DFT results

the F-doped (101̄3)[12̄10] symmetric tilt GB in hcp Ru (solute coverage of one atom per 0.67 nm²) was studied in r²SCAN (remark: not checked against measurements; the host has moments that may be an artifact), where its free-surface segregation energy, ΔE_seg^FS, relative to substitutional solute in bulk Ru, for the lowest-energy site on either fracture surface (negative = segregation favored) equals -5.50 eV.

Within r²SCAN molecular dynamics, one impact of a neutral 25 eV Xe atom on Si0.5Ge0.5(100)-(2×1), with one Cl on each dimer atom (incident along the normal, aimed at a point 0.1 Å from the highest Si atom, on a line that passes 0.64 Å from Cl 1.9 Å above the top and 0.10 Å from Si at the top, slab at 0 K, depths below the host's highest atom, negative above it) (remark: one trajectory, not a mean) is found to have a projectile kinetic energy Ek at time 63.2 fs of 7.98 eV, a projectile kinetic energy Ek at time 82.7 fs of 7.12 eV, a projectile kinetic energy Ek at time 210.9 fs of 0.03 eV, a projectile kinetic energy Ek at time 336.9 fs of 1.62 eV, a projectile kinetic energy Ek at time 456.9 fs of 1.76 eV and a projectile kinetic energy Ek at time 612.9 fs of 1.88 eV.